First-principles data

With WC, we obtain for Al4P3Sb (Amm2) (remark: doubtful: it includes the strain energy of another functional's geometry) a formation energy from the elements of -0.4 eV per atom.
With PBEsol, we obtain for HfSi4Ge5 (#8) a formation energy from the elements of 0.2 eV per atom.
With PET-OMat-S (machine-learned potential), we obtain for VSi (#65) a formation energy from the elements of -0.3 eV per atom.
With PBE, we obtain for Nd2VB2 (#62) a formation energy from the elements of 0.2 eV per atom.